First-principles data

Calculations on an O atom (bonded to 2 In and 1 Zn; 3.86 Å from the defect) at interstitial H (charge +1; as a hydroxyl; nearest metals Zn at 2.2 Å, Zn at 2.4 Å, Zn at 2.4 Å, Zn at 2.5 Å and Zn at 3.2 Å) in amorphous mixed oxide of indium, gallium and zinc in the atomic proportions 2:1:3 with r²SCAN (remark: such values missed their lab check; a learned potential made the glass; includes a lasting rearrangement of the glass) yield a ¹⁷O quadrupole coupling constant (C_Q) of -2.02 MHz and an EFG asymmetry parameter η of 0.28.
With r²SCAN, we obtain for an O atom (bonded to 1 In and 3 Zn at 1.99 to 2.22 Å) in amorphous mixed oxide of indium, gallium and zinc in the atomic proportions 4:1:1 (quenched, defect-free, sample ID 5) (remark: such values missed their lab check; a learned potential made the glass) a ¹⁷O quadrupole coupling constant (C_Q) of -1.79 MHz and an EFG asymmetry parameter η of 0.65.
Calculations on an O atom (bonded to 3 Ga at 1.81 to 1.89 Å) in amorphous mixed oxide of indium, gallium and zinc in the atomic proportions 1:3:2 (quenched, defect-free, sample ID 6) with r²SCAN (remark: such values missed their lab check; a learned potential made the glass) yield a ¹⁷O quadrupole coupling constant (C_Q) of 5.90 MHz and an EFG asymmetry parameter η of 0.33.
Calculations on an O atom (bonded to 2 Ga and 1 Zn at 1.84 to 1.94 Å) in amorphous In-Ga-Zn oxide (In:Ga:Zn = 2:3:1) (defect-free, quenched sample 3) with r²SCAN (remark: such values missed their lab check; a learned potential made the glass) yield a ¹⁷O quadrupole coupling constant (C_Q) of 4.40 MHz and an EFG asymmetry parameter η of 0.84.
With HSE06 on r2SCAN geometries, we obtain for an O atom (bonded to 3 In and 1 Ga at 2.10 to 2.29 Å) in a-In-Ga-O (cation ratio In:Ga = 2:1) (quenched, defect-free, sample ID 5) (remark: such values missed their lab check; a learned potential made the glass; the sign means little, as η is near 1) a ¹⁷O quadrupole coupling constant (C_Q) of -2.07 MHz.
With r²SCAN, we obtain for an O atom (bonded to 3 Ga at 1.87 to 1.95 Å) (the lower in coupling of 2 such) in a-Ga-Zn-O (cation ratio Ga:Zn = 5:1) (quenched, defect-free, sample ID 3) (remark: such values missed their lab check; a learned potential made the glass; the sign means little, as η is near 1) a ¹⁷O quadrupole coupling constant (C_Q) of 4.65 MHz and an EFG asymmetry parameter η of 0.97.
Calculations on an O atom (bonded to 1 In and 3 Zn; 3.62 Å from the defect) at an O vacancy holding one H (charge -1; as H on metal; the missing O was bonded to 4 Zn; nearest metals Zn at 1.8 Å, Zn at 1.8 Å, Zn at 2.0 Å, Zn at 2.1 Å and Zn at 2.9 Å) in a-In-Zn-O (cation ratio In:Zn = 1:2) with r²SCAN (remark: such values missed their lab check; a learned potential made the glass; it may ionize in a larger cell; metals trap two of the electrons, and in HSE06 such forms are almost never as stable as charge +1) yield a ¹⁷O quadrupole coupling constant (C_Q) of 2.89 MHz and an EFG asymmetry parameter η of 0.51.
With r²SCAN, we obtain for an O atom (neighbours In at 2.09 Å (which has 5 O), In at 2.15 Å (6 O), In at 2.15 Å (6 O); 3.99 Å from the defect) at interstitial H (charge -1; as H on metal; nearest metals Ga at 1.6 Å, Ga at 2.9 Å, In at 2.9 Å, In at 3.0 Å and Ga at 3.2 Å) in a-In-Ga-O (cation ratio In:Ga = 3:1) (remark: such values missed their lab check; a learned potential made the glass; usually not the lowest form at this charge) a ¹⁷O quadrupole coupling constant (C_Q) of 1.04 MHz and an EFG asymmetry parameter η of 0.58.
With HSE06 on r2SCAN geometries, we obtain for an O atom (bonded to 2 In and 2 Zn; 2.95 Å from the defect) at an O vacancy holding one H (charge +1; as H on metal; the missing O was bonded to 1 In and 2 Zn; nearest metals Zn at 1.7 Å, Zn at 1.9 Å, In at 2.2 Å, Zn at 3.3 Å and Zn at 3.5 Å) in amorphous In-Zn oxide (In:Zn = 1:1) (remark: such values missed their lab check; a learned potential made the glass) a ¹⁷O quadrupole coupling constant (C_Q) of 1.44 MHz.
Calculations on an O atom (bonded to 1 In and 2 Ga at 1.82 to 2.21 Å) (the 2nd highest in coupling of 3 such) in a-In-Ga-O (cation ratio In:Ga = 1:5) (quenched, defect-free, sample ID 6) with r²SCAN (remark: such values missed their lab check; a learned potential made the glass) yield a ¹⁷O quadrupole coupling constant (C_Q) of 5.99 MHz and an EFG asymmetry parameter η of 0.44.
Calculations on an O atom (bonded to 4 In; 2.66 Å from the defect) at an O vacancy holding one H (charge +1; as H on metal; the missing O was bonded to 3 In; nearest metals In at 2.1 Å, In at 2.2 Å, In at 2.3 Å, In at 3.1 Å and In at 3.2 Å) in amorphous-phase In₂O₃ with LAK on r2SCAN geometries (remark: such values missed their lab check; a learned potential made the glass) yield a ¹⁷O quadrupole coupling constant (C_Q) of 1.81 MHz.
Calculations on an O atom (bonded to 4 In; 2.46 Å from the defect) at an O vacancy holding one H (charge +1; as H on metal; the missing O was bonded to 4 In; nearest metals In at 2.0 Å, In at 2.4 Å, In at 2.4 Å, In at 2.9 Å and In at 3.4 Å) in a-In-Zn-O (cation ratio In:Zn = 5:1) with r²SCAN (remark: such values missed their lab check; a learned potential made the glass; the sign means little, as η is near 1) yield a ¹⁷O quadrupole coupling constant (C_Q) of -1.80 MHz and an EFG asymmetry parameter η of 0.98.
Calculations on an O atom (bonded to 2 Ga and 1 Zn; 3.86 Å from the defect) at interstitial H (charge -1; as a hydroxyl; nearest metals Ga at 2.3 Å, Zn at 2.4 Å, Ga at 2.5 Å, Ga at 2.5 Å and Zn at 2.7 Å) in a-Ga-Zn-O (cation ratio Ga:Zn = 2:1) with r²SCAN (remark: such values missed their lab check; a learned potential made the glass; metals trap two of the electrons; includes a lasting rearrangement of the glass) yield a ¹⁷O quadrupole coupling constant (C_Q) of 5.46 MHz and an EFG asymmetry parameter η of 0.76.
With LAK on r2SCAN geometries, we obtain for an O atom (bonded to 4 Zn; 2.98 Å from the defect) at an O vacancy with one H 3.8 Å away (charge -1; as H on metal; the missing O was bonded to 1 In, 1 Ga and 2 Zn; the metals nearest to the vacant site are Zn at 1.6 Å, In at 1.6 Å, Zn at 2.1 Å, Zn at 2.4 Å and Ga at 2.9 Å) in amorphous mixed oxide of indium, gallium and zinc in the atomic proportions 1:1:4 (remark: such values missed their lab check; a learned potential made the glass; it may ionize in a larger cell; metals trap two of the electrons, and in HSE06 such forms are almost never as stable as charge +1) a ¹⁷O quadrupole coupling constant (C_Q) of -2.38 MHz.
With HSE06 on r2SCAN geometries, we obtain for an O atom (bonded to 1 In, 1 Ga and 2 Zn; 2.92 Å from the defect) at an O vacancy (charge 0; the missing O was bonded to 3 In and 1 Zn; nearest metals In at 1.8 Å, Zn at 2.1 Å, In at 2.3 Å, In at 2.3 Å and Ga at 3.3 Å) in amorphous mixed oxide of indium, gallium and zinc in the atomic proportions 2:1:1 (remark: such values missed their lab check; a learned potential made the glass; the sign means little, as η is near 1) a ¹⁷O quadrupole coupling constant (C_Q) of 2.72 MHz.
With r²SCAN, we obtain for an O atom (bonded to 1 Ga and 2 Zn; 2.94 Å from the defect) at an O vacancy holding two H (charge 0; as two H on metals; the missing O was bonded to 1 Ga and 3 Zn; nearest metals Ga at 1.6 Å, Zn at 2.1 Å, Zn at 2.2 Å, Zn at 3.0 Å and Zn at 3.5 Å) in a-Ga-Zn-O (cation ratio Ga:Zn = 1:5) (remark: such values missed their lab check; a learned potential made the glass; includes a lasting rearrangement of the glass) a ¹⁷O quadrupole coupling constant (C_Q) of 3.96 MHz and an EFG asymmetry parameter η of 0.06.